| compound | system | method | remark | quadrupole coupling C_Q of ¹⁷O [MHz] | field-gradient asymmetry η |
|---|---|---|---|---|---|
| amorphous InGaZnO4 | O atom (neighbours Zn at 1.99 Å (which has 4 O), In at 2.15 Å (4 O), In at 2.18 Å (5 O), In at 2.34 Å (6 O); 1.94 Å from the defect) at an O vacancy (charge +2; the missing O was bonded to 2 In and 2 Zn; nearest metals Zn at 2.0 Å, In at 2.2 Å, In at 2.5 Å, Zn at 2.6 Å and Ga at 3.1 Å) | LAK on r2SCAN geometries | such values missed their lab check; a learned potential made the glass; includes a lasting rearrangement of the glass | 2.94 | 0.14 |